Calculated properties

Formula, Symmetry, Functional, Result
La2Y2Sn2O, I4/mmm, hybrid DFT (HSE06), mean density of states in a window of roughly ±0.2 eV centred on EF 0.852 states/eV per atom
Pd₂YLa, P4/mmm, DFT-PBEsol, mean density of states in a window of roughly ±0.2 eV centred on EF 0.858 states/eV per atom; ⟨vF⟩ 4.501 10⁵ m/s; Hill-averaged shear modulus GH 22.77 GPa; Hill-averaged Young's modulus 62.82 GPa; C11 120.0 GPa; C12 67.66 GPa
GaNiO₃, P6₃/mmc, DFT-PBEsol, mean density of states in a window of roughly ±0.2 eV centred on EF 0.254 states/eV per atom; spin polarization P close to the Fermi level 99.15 %; highest spin moment of any atom 0.767 Bohr magnetons
Ni₅Ge, Cmmm, vdW-DF-cx+SOC, mean density of states in a window of roughly ±0.2 eV centred on EF 1.278 states/eV per atom; highest spin moment of any atom 0.150 Bohr magnetons; largest absolute orbital contribution to an atom's magnetic moment 0.014 Bohr magnetons